Computed values

Crystal, Symmetry, System, Functional, Remark, Result, observed
Hf2Nb3N4, P-3m1, -, r²SCAN, -, density 10.56 g/cm³; mean distance to the nearest neighbour 2.212 Å; lattice constant a 3.130 Å; lattice constant c 12.81 Å; mean distance from the Nb site to its first shell of neighbours 2.239 Å, -
Pb2Zn5SeTe6, R3m, -, GGA-PBEsol, -, density 7.594 g/cm³; mean distance to the nearest neighbour 2.877 Å; lattice constant a 4.092 Å; lattice constant c 71.72 Å; mean distance from the Zn site to its 6 nearest neighbours 2.841 Å, -
Mo₂S₅TaTe, "P3m1, No. 156", -, rev-vdW-DF2, -, density 6.328 g/cm³; mean distance to the nearest neighbour 2.471 Å; lattice constant a 3.282 Å; lattice constant c 18.58 Å; mean distance from the Ta site to its 6 nearest neighbours 2.466 Å, -
AgCu7, Fm-3m, -, GGA-PBEsol, -, density 9.485 g/cm³; mean distance to the nearest neighbour 2.577 Å; lattice constant a 7.288 Å; mean distance from the Ag site to its 12 nearest neighbours 2.577 Å, -
Al₂Fe₂Y, "I4/mmm, No. 139", "collinear AFM, moments changing sign from one (110) plane to the next", GGA-PBEsol, -, density 5.315 g/cm³; mean distance to the nearest neighbour 2.416 Å, -
SnPb3S2SeTe, I4mm, -, r²SCAN, -, density 7.125 g/cm³; mean distance to the nearest neighbour 2.871 Å; lattice constant a 6.149 Å; lattice constant c 24.93 Å; mean distance from the Sn site to its first shell of neighbours 2.847 Å, -
Pt₅Re, "P6̄2m, No. 189", -, r²SCAN, -, density 21.19 g/cm³; mean distance to the nearest neighbour 2.717 Å; lattice constant a 4.774 Å; lattice constant c 4.611 Å; mean distance from the Re site to its 12 nearest neighbours 2.766 Å, -
CdMg₃N₂O, "P4/mmm, No. 123", -, r²SCAN, -, density 4.604 g/cm³; mean distance to the nearest neighbour 2.067 Å; lattice constant a 3.094 Å; lattice constant c 8.642 Å; mean distance from the Cd site to its 2 nearest neighbours 2.070 Å, -
F₇InKTl, "Imma, No. 74", ordered Imm2 structure with 0% unlike-atom pairs, HSE, -, density 5.109 g/cm³; mean distance to the nearest neighbour 2.219 Å; lattice constant a 6.797 Å; lattice constant b 8.485 Å; lattice constant c 11.07 Å, -
NbGe7C8, P3m1, -, r²SCAN, -, density 5.909 g/cm³; mean distance to the nearest neighbour 1.989 Å; lattice constant a 3.243 Å; lattice constant c 21.52 Å; mean distance from the Ge site to its 4 nearest neighbours 1.985 Å, -
GaIn₃SSe₂Te, "Cm, No. 8", ordered Cm structure with 50% unlike-atom pairs, HSE06+D3, -, density 5.125 g/cm³; mean distance to the nearest neighbour 2.529 Å; lattice constant a 13.80 Å; lattice constant b 8.004 Å; lattice constant c 9.754 Å; β of the conventional cell 118.3 °, -
Fe₈Hf₃V, "R3m, No. 160", -, r²SCAN, doubtful, density 10.16 g/cm³; mean distance to the nearest neighbour 2.585 Å; lattice constant a 4.926 Å; lattice constant c 24.10 Å; mean distance from the V site to its 16 nearest neighbours 2.906 Å, -
CoO₈Sr₄Ti, "Cmmm, No. 65", -, r²SCAN, -, density 5.311 g/cm³; mean distance to the nearest neighbour 2.086 Å, -
PbSe₃Sn, "Amm2, No. 38", -, r²SCAN, -, density 5.637 g/cm³; mean distance to the nearest neighbour 2.727 Å; lattice constant a 5.396 Å; lattice constant b 5.801 Å; lattice constant c 10.59 Å; mean distance from the Sn site to its 6 nearest neighbours 2.934 Å, -
Cu2HgAl2S5, Cm, -, r²SCAN, -, density 4.575 g/cm³; mean distance to the nearest neighbour 2.283 Å; lattice constant a 19.84 Å; lattice constant b 3.770 Å; lattice constant c 5.456 Å; β of the conventional cell 105.5 °, -
TlAgMnSnI6, R3, -, r²SCAN, -, density 5.439 g/cm³; mean distance to the nearest neighbour 3.009 Å; lattice constant a 7.943 Å; lattice constant c 20.91 Å; mean distance from the I site to its first shell of neighbours 3.125 Å, -
B2 AlY, -, -, GGA-PBEsol, -, density 4.250 g/cm³; mean distance to the nearest neighbour 3.087 Å; lattice constant a 3.564 Å; mean distance from the Al site to its 8 nearest neighbours 3.087 Å, "a = 3.754 Å (CsCl type, 298 K); AlY (Cmcm): density = 3.921 g/cm³ (X-ray density)"
In₂Pt₄Sb₂Ti₃Zr, "C2, No. 5", -, HSE, -, density 10.27 g/cm³; mean distance to the nearest neighbour 2.670 Å; lattice constant a 8.783 Å; lattice constant b 12.47 Å; lattice constant c 6.209 Å; β of the conventional cell 135.0 °, -
NbVO4, Pmn21, -, GGA-PBEsol, -, density 4.876 g/cm³; mean distance to the nearest neighbour 1.916 Å; lattice constant a 3.022 Å; lattice constant b 9.709 Å; lattice constant c 4.824 Å; mean distance from the Nb site to its 6 nearest neighbours 2.003 Å, -
Y2CoNi4Si3, P-4m2, -, GGA-PBEsol, -, density 6.420 g/cm³; mean distance to the nearest neighbour 2.429 Å; lattice constant a 3.895 Å; lattice constant c 9.474 Å; mean distance from the Si site to its first shell of neighbours 2.298 Å, -
BiCa₂Pb₂SbSe, "I4mm, No. 107", -, HSE, -, density 6.290 g/cm³; mean distance to the nearest neighbour 2.937 Å; lattice constant a 4.964 Å; lattice constant c 19.38 Å; mean distance from the Pb site to its first shell of neighbours 3.508 Å, -
Cd6Rh2Pt, P-3m1, -, r²SCAN, -, density 11.09 g/cm³; mean distance to the nearest neighbour 2.780 Å; lattice constant a 4.628 Å, -
Hf₅O₁₂Ta, "C2/m, No. 12", -, r²SCAN, -, density 9.479 g/cm³; mean distance to the nearest neighbour 2.058 Å; lattice constant a 9.313 Å; lattice constant b 6.833 Å; lattice constant c 7.498 Å; β of the conventional cell 111.7 °, -
Ca₃O₆S, "R3̄, No. 148", -, r²SCAN, -, density 3.658 g/cm³; mean distance to the nearest neighbour 1.876 Å; lattice constant a 5.497 Å; lattice constant c 12.92 Å; mean distance from the S site to its 6 nearest neighbours 1.678 Å, -